Simulation summary

amorphous mixed oxide of indium, gallium and zinc in the atomic proportions 1:1:4, Zn atom (with a share of the trapped electrons; neighbours O at 1.94 and 2.06 Å; nearest metal Zn at 2.50 Å; 1.07 Å from the defect) at an O vacancy with one H 2.9 Å away (charge -1; as H on metal; the missing O was bonded to 4 Zn; the metals nearest to the vacant site are Zn at 1.1 Å, Zn at 1.6 Å, Zn at 2.2 Å, Zn at 3.2 Å and Zn at 3.3 Å) | r2SCAN meta-GGA (remark: such values missed their lab check; a learned potential made the glass; metals trap two of the electrons, and in HSE06 such forms are almost never as stable as charge +1; includes a lasting rearrangement of the glass) | ⁶⁷Zn quadrupolar coupling constant C_Q: 39.7 MHz | quadrupolar asymmetry: 0.68
gallium zinc oxide (amorphous, 2 Ga per 1 Zn), Zn atom (bonded to 3 O; to 4 O without the defect; 2.36 Å from the defect) at interstitial H (charge -1; as H on metal; nearest metals Ga at 1.5 Å, Zn at 2.4 Å, Ga at 2.5 Å, Ga at 2.9 Å and Ga at 3.3 Å) | HSE06 on r2SCAN geometries (remark: such values missed their lab check; a learned potential made the glass; usually not the lowest form at this charge) | ⁶⁷Zn quadrupolar coupling constant C_Q: 56.2 MHz
indium zinc oxide (amorphous, 1 In per 2 Zn), Zn atom (bonded to 5 O at 1.95 to 2.46 Å), defect-free, quenched sample 3 | LAK on r2SCAN geometries (remark: such values missed their lab check; a learned potential made the glass) | ⁶⁷Zn quadrupolar coupling constant C_Q: 29.8 MHz
amorphous In-Zn oxide (In:Zn = 1:5), Zn atom (bonded to 4 O; 3.93 Å from the defect) at an O vacancy (charge +2; the missing O was bonded to 4 Zn; nearest metals Zn at 2.0 Å, Zn at 2.1 Å, Zn at 2.3 Å, Zn at 2.5 Å and Zn at 3.3 Å) | r2SCAN meta-GGA (remark: such values missed their lab check; a learned potential made the glass; includes a lasting rearrangement of the glass) | ⁶⁷Zn quadrupolar coupling constant C_Q: -26.8 MHz | quadrupolar asymmetry: 0.24
indium zinc oxide (amorphous, 5 In per 1 Zn), Zn atom (bonded to 4 O at 1.85 to 2.07 Å), defect-free, quenched sample 4 | r2SCAN with semicore states (remark: such values missed their lab check; a learned potential made the glass) | ⁶⁷Zn quadrupolar coupling constant C_Q: -26.2 MHz
amorphous In-Zn oxide (In:Zn = 1:1), Zn atom (bonded to 4 O at 1.87 to 2.11 Å), defect-free, quenched sample 5 | r2SCAN with semicore states (remark: such values missed their lab check; a learned potential made the glass) | ⁶⁷Zn quadrupolar coupling constant C_Q: 31.2 MHz
amorphous mixed oxide of indium, gallium and zinc in the atomic proportions 5:1:6, Zn atom (bonded to 4 O; 3.52 Å from the defect) at an O vacancy with one H 2.1 Å away (charge -1; as H on metal; the missing O was bonded to 2 In and 2 Zn; the metals nearest to the vacant site are In at 1.4 Å, Zn at 2.2 Å, Zn at 2.6 Å, Zn at 2.7 Å and In at 2.7 Å) | HSE06 on r2SCAN geometries (remark: such values missed their lab check; a learned potential made the glass; the structure isn't a minimum in HSE06; it may ionize in a larger cell; metals trap two of the electrons, and in HSE06 such forms are almost never as stable as charge +1) | ⁶⁷Zn quadrupolar coupling constant C_Q: 13.3 MHz
amorphous mixed oxide of indium, gallium and zinc in the atomic proportions 2:1:3, Zn atom (bonded to 4 O; 3.63 Å from the defect) at an O vacancy (charge +2; the missing O was bonded to 2 In and 1 Zn; nearest metals In at 2.3 Å, In at 2.5 Å, Zn at 2.8 Å, Ga at 2.9 Å and Ga at 3.0 Å) | r2SCAN meta-GGA (remark: such values missed their lab check; a learned potential made the glass) | ⁶⁷Zn quadrupolar coupling constant C_Q: 18.7 MHz | quadrupolar asymmetry: 0.51
indium zinc oxide (amorphous, 1 In per 3 Zn), Zn atom (bonded to 4 O; 3.99 Å from the defect) at an O vacancy holding one H (charge -1; as H on metal; the missing O was bonded to 3 In and 1 Zn; nearest metals In at 1.6 Å, In at 2.0 Å, Zn at 2.3 Å, In at 2.7 Å and In at 3.6 Å) | r2SCAN meta-GGA (remark: such values missed their lab check; a learned potential made the glass; it may ionize in a larger cell; metals trap two of the electrons, and in HSE06 such forms are almost never as stable as charge +1) | ⁶⁷Zn quadrupolar coupling constant C_Q: 20.2 MHz | quadrupolar asymmetry: 0.54
amorphous Ga-Zn oxide (Ga:Zn = 1:2), Zn atom (bonded to 4 O; 2.43 Å from the defect) at interstitial H (charge -1; as a hydroxyl; nearest metals Zn at 2.2 Å, Zn at 2.4 Å, Zn at 2.4 Å, Zn at 2.5 Å and Zn at 2.6 Å) | LAK on r2SCAN geometries (remark: such values missed their lab check; a learned potential made the glass; metals trap two of the electrons, and in HSE06 such forms are almost never as stable as charge +1; includes a lasting rearrangement of the glass; the sign means little, as η is near 1) | ⁶⁷Zn quadrupolar coupling constant C_Q: 24.8 MHz
amorphous Ga-Zn oxide (Ga:Zn = 1:5), Zn atom (bonded to 4 O; 3.85 Å from the defect) (the higher in coupling of 2 such) at an O vacancy (charge 0; the missing O was bonded to 4 Zn; nearest metals Zn at 1.3 Å, Zn at 1.7 Å, Zn at 1.8 Å, Zn at 2.9 Å and Zn at 3.5 Å) | r2SCAN meta-GGA (remark: such values missed their lab check; a learned potential made the glass) | ⁶⁷Zn quadrupolar coupling constant C_Q: 19.7 MHz | quadrupolar asymmetry: 0.15
amorphous mixed oxide of indium, gallium and zinc in the atomic proportions 2:3:1, Zn atom (bonded to 5 O; 3.94 Å from the defect) at an O vacancy holding one H (charge +1; as H on metal; the missing O was bonded to 1 In, 2 Ga and 1 Zn; nearest metals Ga at 2.0 Å, Zn at 2.1 Å, In at 2.3 Å, Ga at 2.4 Å and Ga at 3.4 Å) | LAK on r2SCAN geometries (remark: such values missed their lab check; a learned potential made the glass; includes a lasting rearrangement of the glass) | ⁶⁷Zn quadrupolar coupling constant C_Q: 20.7 MHz
gallium zinc oxide (amorphous, 5 Ga per 1 Zn), Zn atom (bonded to 4 O; 3.81 Å from the defect) at an O vacancy with one H 2.2 Å away (charge -1; as H on metal; the missing O was bonded to 2 Ga and 1 Zn; the metals nearest to the vacant site are Ga at 1.6 Å, Ga at 1.7 Å, Zn at 2.4 Å, Ga at 3.0 Å and Ga at 3.1 Å) | LAK on r2SCAN geometries (remark: such values missed their lab check; a learned potential made the glass; metals trap two of the electrons) | ⁶⁷Zn quadrupolar coupling constant C_Q: 33.4 MHz
amorphous mixed oxide of indium, gallium and zinc in the atomic proportions 1:4:1, Zn atom (neighbours O at 1.92, 1.96 and 2.05 Å; H at 1.83 Å; nearest metal Ga at 2.61 Å; 1.83 Å from the defect) at an O vacancy holding one H (charge -1; as H on metal; the missing O was bonded to 1 In, 1 Ga and 2 Zn; nearest metals Zn at 1.9 Å, Zn at 2.0 Å, Ga at 2.2 Å, In at 2.2 Å and Ga at 3.4 Å) | r2SCAN meta-GGA (remark: such values missed their lab check; a learned potential made the glass; metals trap two of the electrons, and in HSE06 such forms are almost never as stable as charge +1; includes a lasting rearrangement of the glass) | ⁶⁷Zn quadrupolar coupling constant C_Q: -14.1 MHz | quadrupolar asymmetry: 0.89
amorphous mixed oxide of indium, gallium and zinc in the atomic proportions 1:1:2, Zn atom (bonded to 5 O; to 4 O without the defect; 3.60 Å from the defect) at an O vacancy holding one H (charge -1; as H on metal; the missing O was bonded to 2 In and 2 Zn; nearest metals Zn at 1.7 Å, Zn at 2.0 Å, In at 2.1 Å, In at 2.1 Å and In at 3.1 Å) | r2SCAN meta-GGA (remark: such values missed their lab check; a learned potential made the glass; it may ionize in a larger cell; metals trap two of the electrons, and in HSE06 such forms are almost never as stable as charge +1) | ⁶⁷Zn quadrupolar coupling constant C_Q: -15.7 MHz | quadrupolar asymmetry: 0.74
amorphous mixed oxide of indium, gallium and zinc in the atomic proportions 5:1:3, Zn atom (neighbours O at 1.94, 1.95 and 1.97 Å; H at 1.66 Å; nearest metal Zn at 2.77 Å; 1.66 Å from the defect) at an O vacancy holding two H (charge 0; as two H on metals; the missing O was bonded to 2 In and 2 Zn; nearest metals In at 2.1 Å, Zn at 2.3 Å, In at 2.4 Å, Zn at 2.6 Å and Zn at 3.7 Å) | LAK on r2SCAN geometries (remark: such values missed their lab check; a learned potential made the glass) | ⁶⁷Zn quadrupolar coupling constant C_Q: 24.7 MHz | quadrupolar asymmetry: 0.46